We ran r2SCAN on an O atom (neighbours Ga at 1.82 Å (which has 4 O), Zn at 1.90 Å (4 O), Zn at 2.05 Å (4 O); 2.6 Å from the defect) at interstitial H (charge -1; as H on metal; nearest metals In at 1.8 Å, In at 1.9 Å, Ga at 3.1 Å, Ga at 3.2 Å and Zn at 3.4 Å) in glassy InGaZnO4 (remark: not checked against measurements; a learned potential made the glass; usually not the lowest form at this charge; includes a lasting rearrangement of the glass; without the cell's charged background, about 0.2 eV higher per unit of positive charge; with the core hole its sign may differ) and found that its initial-state O 1s binding energy relative to the average for oxygen in the defect-free film is -0.27 eV and its initial-state O 1s core-level shift (CLS) from the same atom's binding energy in the pristine structure is -0.36 eV.